{"formula": "C2As2F12N2Te4", "sg": "P21/c", "case": "at 4 GPa", "xc": "HSE06+D3(BJ)", "electron effective mass m* [m₀]": 1.16}
{"formula": "SrP3", "sg": "No. 12", "xc": "WC", "cell volume per atom [Å3/atom]": 21.4}
{"formula": "Mg2Hg2STe3", "sg": "P3m1", "xc": "GGA-PBEsol", "cell volume per atom [Å3/atom]": 31.4}
{"formula": "GaNiMg2O6", "sg": "No. 146", "xc": "MACE-MPA-0 (machine-learned potential)", "cell volume per atom [Å3/atom]": 10.0}
{"formula": "Pd2B", "sg": "No. 194", "xc": "r²SCAN-L", "formation energy per atom [eV atom⁻¹]": -0.08}
{"formula": "InCdAg3Au4", "sg": "No. 2", "case": "P-1 site ordering, fraction of unlike pairs = 100%", "xc": "PET-OMat-S (machine-learned potential)", "bulk modulus K [GPa]": 102}
{"formula": "MgHg2Zn3Te6", "sg": "Pmm2", "case": "at 2 GPa", "xc": "r²SCAN", "electron effective mass m* [m₀]": 0.10}
{"formula": "Li2HPS4", "sg": "P1", "case": "-3% uniaxial strain along [100]", "xc": "GGA-PBEsol", "cell volume per atom [Å3/atom]": 18.0}